## Ge₄SeS₃ (P1̄), P_S
the study of a defect (r²SCAN+rVV10, against HSE06's band edges) results
defect's formation energy in mid-gap, under the growth that favours it: 0.35 eV